DFT results

With LAK + Boltzmann transport with a constant mean free path, we obtain for SrAu₂Al₂ (P4/nmm) (r2SCAN-optimized geometry) (remark: the same calculation in r2SCAN missed its lab check; the mean Hall coefficient's sign depends on the scattering that is assumed; so anisotropic that a polycrystal's value can lie far from the mean) an ordinary low-field Hall coefficient R_H for B ∥ a at 295 K (negative for electrons) of -0.146 ×10⁻¹⁰ m³/C, an ordinary part of the weak-field Hall coefficient at 295 K for H//c (R_H < 0 if electron-like) of 0.965 ×10⁻¹⁰ m³/C and an ordinary ⟨R_H⟩ (295 K, B → 0, orientation average) of 0.224 ×10⁻¹⁰ m³/C.
With LAK on r²SCAN geometries, we obtain for a Ga atom (neighbours O at 1.81, 1.81 and 1.83 Å; nearest metal Ga at 3.04 Å; 1.98 Å from the defect) with the most spin in its sphere at an O vacancy (charge +1; the missing O was bonded to 2 In and 1 Ga; nearest metals Ga at 2.0 Å, In at 2.1 Å, In at 2.2 Å, Ga at 3.7 Å and In at 3.7 Å) in amorphous oxide of In and Ga in the atomic ratio 1:1 (remark: a learned potential made the glass; this form is never the stable one in HSE06) a N_s↑ − N_s↓ in the atom's PAW sphere of 0.037 electrons, an atomic p spin population (PAW sphere) of 0.050 electrons and a d component of the site-projected spin magnetisation (PAW sphere) of 0.010 electrons.
With transition-state theory on r²SCAN+rVV10, we obtain for GeH4 adsorbed on a-Si₃N₄ slab terminated by NH₂ (4.3 nm⁻²) and NH (4.3 nm⁻²) (10 Pa gas pressure, 1.16 nm² cell) (remark: not checked against measurements; one patch of a glass that a learned potential made; the slab has a lower form) a log10(equilibrium coverage) of the molecularly adsorbed species at 250 °C, as a fraction of sites and with reactions neglected of -8.0.
Calculations on the ionizing electron–SiCl(OH) collision in the gas phase that yields the SiCl cation, a neutral OH fragment and 2 free electrons with CCSD(T)//ωB97X-D3(BJ) (remark: not checked against measurements) yield a reaction threshold energy from thermochemistry at 0 K of 12.61 eV.
With r²SCAN+rVV10, we obtain for Cu(100) under 3% of biaxial compression an ε_d (surface-layer Cu, E_F = 0) of -2.59 eV.
With r²SCAN+rVV10, we obtain for a ferroelectric o-phase (Pca21) Hf₀.₅Zr₀.₅O₂ (001) layer between two grounded Zr-terminated ZrN (111) contacts (ordered alloy, 8 cation layers thick, ZrN (NaCl structure) strained to the film's in-plane lattice, single-domain state, abrupt interfaces, polarization zero at cubic fluorite) (remark: the same calculation in HSE06 missed its lab check; the electrode is strained by up to 6.7%; a band edge is near the Fermi level in r2SCAN+rVV10, so carriers may spill into the film) a Φ_n (P pointing away from the interface) of 0.87 eV, a φ_Bn at the interface where P points from the film into the electrode of 0.17 eV, a Schottky barrier for holes Φ_Bp (P away from the contact) of 3.72 eV and a hole barrier Φ_h at the interface with positive bound polarization charge of 4.41 eV.
With r²SCAN+rVV10, we obtain for a pristine free-standing h-BN monolayer with one Ar atom on its surface (physisorbed) a d_⊥ from the sheet midplane of 3.30 Å, a net atomic charge of Ar from Bader analysis of 0.00 e, a nearest-neighbor distance from guest Ar to sheet B of 3.56 Å, a nearest-neighbor distance from guest Ar to sheet N of 3.55 Å, a maximum displacement of the membrane atoms of 0.02 Å and a net spin magnetisation of 0.00 μ_B.
Calculations on MoO2Cl2 adsorbed on a full inhibitor layer of 1,2,4-triazole (bound by triazole + OH* → C2H2N3* + H2O; 3.4 per nm²), less one molecule per cell, on amorphous SiO₂ with 4.1 OH/nm² (10 Pa gas pressure, 1.45 nm² cell) with transition-state theory on ωB97M-V//r²SCAN+rVV10 (remark: not checked against measurements; one patch of a glass that a learned potential made; the slab has a lower form; with estimated vibrations) yield a log10(equilibrium coverage) of the molecularly adsorbed species at 400 °C, as a fraction of sites and with reactions neglected of -4.9.
With DFT-PBEsol, we obtain for MgAg2In (Fm-3m) (remark: not checked against measurements; the lattice has imaginary phonons at 295 K in one or more functionals) a Sharvin conductance per unit area through the (001) plane of 0.635 ×10¹⁵ S/m², a Sharvin conductance per unit area through the (110) plane of 0.624 ×10¹⁵ S/m², a Sharvin conductance per unit area through the (111) plane of 0.648 ×10¹⁵ S/m² and a mean ballistic G/A, averaged over all planes of 0.634 ×10¹⁵ S/m².
With DFT-HSE06, we obtain for F_O in amorphous In-Ga-Zn-O (In:Ga:Zn = 5:1:3) (mean of the values at the individual sites) (remark: a learned potential made the glass; not checked against measurements; some sites trap no further electrons; some of its traps are shallow in r2SCAN, and may ionise in a larger cell) a (-/+) level's depth below the conduction band minimum of -1.00 eV.
Calculations on the prereactive complex in the gas-phase abstraction reaction of AlCl₃ with SiH₃ forming AlCl₂ and SiH₃Cl (calculated as a doublet) with PBE0-D3(BJ)//ωB97X-D3(BJ) (remark: not checked against measurements) yield a 298 K enthalpy referenced to the isolated reactants of -51.9 kJ mol⁻¹.
With HSE06-D3(BJ)//r²SCAN+rVV10, we obtain for the reaction PH3(g) → PH2* + H* (dissociative adsorption) at the two atoms of one dimer (bare Si and bare Si) on clean Si(001)-2×1 having a lone gallium atom in the subsurface position just under the site (surface cell area 2.36 nm²) (remark: not checked against measurements) a reaction energy relative to the separated reactants of -2.34 eV.
Calculations on H2 adsorbed on bare monoclinic ZrO2(-111) (coverage 0.75 per nm², intact) with r²SCAN+rVV10 yield an adsorbate binding energy E_b (more negative = stronger binding) of -0.19 eV.
Calculations on the reaction Hf(NMe2)4 → HfC8H24N4(H)* (in which the surface's O-H bond parts, with what it took from the surface in brackets; Hf(NMe2)4 = tetrakis(dimethylamido)hafnium) at a full inhibitor layer of benzenethiol (bound by PhSH + OH* → C6H5S* + H2O; 4.2 per nm²), less one molecule per cell, on amorphous HfO2 with 6.7 OH per nm² (1.19 nm² cell, gas at 10 Pa) with transition-state theory on HSE06-D3(BJ)//r²SCAN+rVV10 (remark: not checked against measurements; an unconfirmed saddle; one patch of a glass that a learned potential made; the product can fall back, so it assumes a further step that takes 1 s; with estimated vibrations) yield a log10 of the net rate per site in s⁻¹ at 150 °C, ignoring competing reactions of -3.2, a log10 of the net rate per site in s⁻¹ at 250 °C, ignoring competing reactions of -6.6 and a log10 of the net rate per site in s⁻¹ at 350 °C, ignoring competing reactions of -8.8.
With HSE06 on r²SCAN geometries, we obtain for crystalline GaAs (F-43m) containing 6.25 Ge_Ga impurities per hundred Ga sites (1.4×10²¹ cm⁻³) (periodically repeated neutral dopants, lattice constants fixed at the undoped r2SCAN values, no SOC) (remark: not checked against measurements) a VBM shift upon doping, with host-core alignment of -0.058 eV, a Bloch spectral weight of the VB edge of 99 %, a Ge share of the VB edge of 1.2 %, a host-core-aligned shift of the conduction band minimum (CBM) with doping of -0.295 eV, a CBM spectral weight of 85 % and a Ge share of the CB edge of 9.5 %.
With DFT-r2SCAN, we obtain for Ta on Mo's site in 2H-MoS2 (P63/mmc) (2H polytype, at the measured lattice, charge -1, atom: Mo with 6 S at 2.40 to 2.41 Å, 3.2 Å from the defect) a net Bader charge on Mo in the ground state of 1.22 e and a Bader charge difference Δq of Mo (defective minus pristine crystal) of -0.02 e.
With transition-state theory on RPBE with r²SCAN+rVV10's prefactor, we obtain for a single Ir adatom on Rh_1ML/Ir(111) (pseudomorphic) (remark: not checked against measurements; the added element's arrangement is assumed) a surface-diffusion hop rate per path, lowest-barrier direction, 25 °C of 3.2e+08 s⁻¹, a surface-diffusion hop rate per path, lowest-barrier direction, 100 °C of 1.8e+09 s⁻¹, a surface-diffusion hop rate per path, lowest-barrier direction, 250 °C of 1.3e+10 s⁻¹ and a surface-diffusion hop rate per path, lowest-barrier direction, 400 °C of 4e+10 s⁻¹.
With HSE06-D3(BJ)//r²SCAN+rVV10, we obtain for the reaction GeCl2(g) → GeCl2* (addition to dangling bonds; the Ge atom bridges the two sites) at the two atoms of the upper terrace's last dimer (bare Si and bare Si) on stepped silicon (001)-(2×1) surface, rebonded SB edge structure, all other surface sites capped by H (surface cell area 4.73 nm²) (remark: r2SCAN+rVV10 missed its lab check on barriers; a lower path may exist) an activation barrier from the adsorbed state of 0.35 eV, a TS energy vs. separated reactants of -1.13 eV and an E_a,rev of 0.82 eV.
With DFT-r2SCAN, we obtain for interstitial H in amorphous In-Ga-Zn oxide (In:Ga:Zn = 1:3:6) (charge -1, as a hydroxyl whose O is bonded to Zn at 1.93 Å, Zn at 1.97 Å, In at 2.51 Å, with the next O 1.71 Å from H) (remark: a learned potential made the glass; this method's wavenumbers just missed their lab check) an O-H stretching mode frequency (harmonic) of 3284 cm^-1, a bond length d(O-H) of 0.987 Å and a Q_B(H) of 0.61 e.
Calculations on a layer of atomic F on the Si-terminated CoSi2(111) surface (4.0 F atoms/nm²) with rev-vdW-DF2 (remark: this method missed its lab check on pure metals; the thin clean slab is slightly more stable with its upper planes slid) yield a mean adsorption energy per F atom (F taken from gaseous HF minus ½ H2, negative if exothermic) of -1.20 eV.
Calculations on the surface reaction BH₂OC(CH₃)(CHC(CH₃)(O))_ads → acac_ads + BH₂_ads on Mo(321) (acac: acetylacetonate) with optB88-vdW//rev-vdW-DF2 (remark: the same calculation in rev-vdW-DF2 missed its lab check) yield a forward activation barrier from the adsorbed reactant of 0.43 eV and an E_TS relative to the gas-phase reactant of -2.92 eV.
With r²SCAN+rVV10, we obtain for one H2 molecule in porous low-k organosilicate glass (SiCOH) with two methyl groups per three Si atoms (simulated as Si₂₇C₁₈O₄₅H₅₄) (most favorable site in one cell, center to nearest glass atom 2.78 Å before insertion, shortest contact after insertion 2.68 Å for H–H) (remark: not checked against measurements; the glass is a bond-switching model) an incorporation energy relative to the isolated gas species (negative if bound) of -0.10 eV and a zero-point energy correction to the solution energy of 0.05 eV.
With a mean-field microkinetic model on optB88-vdW//rev-vdW-DF2 (worse than guessing on published processes), we obtain for thermal ALD of CuAl2 on Al-terminated θ-CuAl2(001) from Cu(acac)2, then Al(CH3CH(CH2)CH3)3 (doses: 10 Pa for 2 s then 100 Pa for 10 s, with 5 s purges, acac: acetylacetonate) (remark: this model missed its lab check; the precursor already loosens a ligand as it lands; the model has no sink for the precursor's carbon, so any that stays limits growth; saturation is unsure, as dense layers rebuild the surface; no growth of CuAl2, with solid Al2O3 favoured; that may be false, as this functional puts deposition too far uphill; the co-reactant alone keeps depositing its own metal) a net growth per cycle (GPC) of Al at 200 °C of 0.00 atoms/nm², a net growth per cycle (GPC) of Cu at 200 °C of 0.00 atoms/nm², a net growth per cycle (GPC) of Al at 300 °C of 0.00 atoms/nm² and a net growth per cycle (GPC) of Cu at 300 °C of 0.00 atoms/nm².
With r²SCAN+rVV10, we obtain for the reaction Ge-O + H2 → Ge-H + H-O of one molecule with one Ge-O bond in glassy GeO₂ (for cleavage of one 1.77 Å bond selected for a low transition-state energy, where the attacked Ge has 4 O neighbors and the departing O has 2 Ge neighbors, with an Ge–O–Ge angle of 116°) (remark: a learned potential made the glass; reducing the cations instead may be far more favourable) a ZPE(TS) − ZPE(free gas) − ZPE(empty glass) of 0.09 eV and a change in zero-point energy on reaction (from the free molecule and the empty glass) of 0.23 eV.